DFT results

BaMg2Si2 (I4/mmm) by DFT (PBEsol) -> theoretical band gap 0.00 eV
Ta$_{5}$Mo$_{4}$Ni (P4/mmm) by hybrid DFT (HSE06) -> theoretical band gap 0.00 eV
Zr$_{3}$CoNi$_{2}$Al$_{3}$, (10-10) film, ~12 Å thick, indexed on the ordered crystal's axes by hybrid DFT (HSE06) -> theoretical band gap 0.00 eV
B11 TiAu, (100) slab, d$_{slab}$ = 5.0 Å by hybrid DFT (HSE06) -> theoretical band gap 0.00 eV
TiCu$_{2}$Ag$_{6}$ (Immm) by HSEsol -> theoretical band gap 0.00 eV
K$_{2}$CdSnS$_{4}$ (I$\bar{4}$2m) by DFT (r2SCAN) -> theoretical band gap 2.73 eV; vs experiment: K2CdSnS4 (monoclinic): band gap = 2.2 eV
LaScNi$_{2}$Ga$_{2}$ (P$\bar{3}$m1), (11$\bar{2}$0) slab, d$_{slab}$ = 8.5 Å by hybrid DFT (HSE06) -> theoretical band gap 0.00 eV
MgScPd$_{6}$ (P4/mmm) by r2SCAN+SOC -> theoretical band gap 0.00 eV
AuSnSb$_{2}$ (Cmmm) by hybrid DFT (HSE06) -> theoretical band gap 0.00 eV
ScCrO3 (Pnma), (001) surface, 7.5 Å film by HISS (remark: not the ground state) -> theoretical band gap 4.39 eV
cesium tetrahydridoborate (F$\bar{4}$3m), (001) slab, d$_{slab}$ = 10.8 Å by HISS -> theoretical band gap 7.23 eV
Ga4TeSe2S (P2/m) by SG4 -> theoretical band gap 0.88 eV
V$_{14}$PdIr (Pm$\bar{3}$m) by DFT (r2SCAN) -> theoretical band gap 0.00 eV
Mg$_{2}$NiAg (Fm$\bar{3}$m), (110) slab, d$_{slab}$ = 4.5 Å by DFT (r2SCAN) -> theoretical band gap 0.00 eV
TiMnFePt (F$\bar{4}$3m), (110) slab, d$_{slab}$ = 4.2 Å by DFT (PBEsol) (remark: doubtful) -> theoretical band gap 0.00 eV
In$_{4}$Sb$_{2}$Te$_{9}$ (C2/m) by HSE06+D3(BJ) -> theoretical band gap 0.00 eV